We ran SevenNet-l3i5 (machine-learned potential) on ordered PtGe₀.₂₅Si₀.₇₅ (Pmn2₁) (+3.6% biaxial strain in the (010) plane) and found that its energy relative to the unstrained structure is 13.59 meV/atom and its ⟨σ∥⟩ (tension positive) is 3.624 GPa.

We ran PBE+D3(BJ) on tantalum iridium telluride (Pmn2₁) (-2% biaxial strain in the (001) plane) and found that its energy relative to the unstrained structure is 9.678 meV/atom and its ⟨σ∥⟩ (tension positive) is -3.009 GPa.

When Ga₃P₂N (Cc) (-2.4% uniaxial strain along [010]) is calculated with PBE, the energy relative to the unstrained structure is 5.182 meV/atom and the σ (uniaxial, tension positive) is -3.982 GPa.

We ran SevenNet-l3i5 (machine-learned potential) on InGaCuO4 (R3m) (+1% uniaxial strain along [0001]) and found that its energy relative to the unstrained structure is 0.214 meV/atom and its σ (uniaxial, tension positive) is 0.562 GPa.

We ran PBEsol on Sn₇Si₅ (P3m1) (-3% biaxial strain in the (0001) plane, other dimensions held) (remark: doubtful) and found that its energy relative to the unstrained structure is 21.03 meV/atom.

When Co₄NiSi₁₀ (R-3m) (+3% shear strain between [1-100] and [0001]) is calculated with MACE-MPA-0 (machine-learned potential), the energy relative to the unstrained structure is 2.234 meV/atom and the τ_shear is 1.843 GPa.

We ran PET-OMat-S+D3(BJ) (machine-learned potential) on ScHS2 (Cmc21) (+0.5% biaxial strain in the (010) plane) and found that its energy relative to the unstrained structure is 0.299 meV/atom and its ⟨σ∥⟩ (tension positive) is 0.515 GPa.

When InBP₂ (R3m) (+3% biaxial strain in the (10-10) plane) is calculated with PET-OMat-S (machine-learned potential), the energy relative to the unstrained structure is 16.97 meV/atom and the ⟨σ∥⟩ (tension positive) is 4.812 GPa.

When Hf₂ZrNbN₄ (P2/m) (-2.4% biaxial strain in the (001) plane) is calculated with SevenNet-0 (machine-learned potential), the energy relative to the unstrained structure is 13.36 meV/atom and the ⟨σ∥⟩ (tension positive) is -8.089 GPa.

When wurtzite aluminum arsenide (+3.6% biaxial strain in the (10-10) plane) is calculated with r2SCAN, the energy relative to the unstrained structure is 28.02 meV/atom and the ⟨σ∥⟩ (tension positive) is 5.215 GPa.

We ran EAM (force field) on AlW₂Mo₃ (Pm) (-1% biaxial strain in the (100) plane) and found that its energy relative to the unstrained structure is 3.950 meV/atom and its ⟨σ∥⟩ (tension positive) is -3.898 GPa.

When InAl4P5 (R3m) (+1% uniaxial strain along [0001]) is calculated with GFN1-xTB (tight binding), the energy relative to the unstrained structure is 0.793 meV/atom and the σ (uniaxial, tension positive) is 1.127 GPa.

We ran MACE-MPA-0 (machine-learned potential) on Zr3CN2 (Immm) (+1.2% shear strain between [001] and [010]) and found that its energy relative to the unstrained structure is 0.842 meV/atom and its τ_shear is 1.800 GPa.

We ran PBE on ordered CsCl₀.₅Br₀.₅ (C2/m) (+1.6% biaxial strain in the (001) plane) and found that its energy relative to the unstrained structure is 1.300 meV/atom and its ⟨σ∥⟩ (tension positive) is 0.306 GPa.

When CuPt₂FeO₄ (C2/m) (+1.5% biaxial strain in the (010) plane) is calculated with PET-OMat-S (machine-learned potential) (remark: doubtful: it relaxed to a cell whose proportions differ from the given one's by over 8%), the energy relative to the unstrained structure is 5.542 meV/atom and the ⟨σ∥⟩ (tension positive) is 5.103 GPa.

When ThCr2Si2-type BaPd2As2 (I4/mmm) (+3.6% biaxial strain in the (001) plane) is calculated with PET-MAD-S 1.6 (machine-learned potential), the energy relative to the unstrained structure is 18.55 meV/atom and the ⟨σ∥⟩ (tension positive) is 3.632 GPa.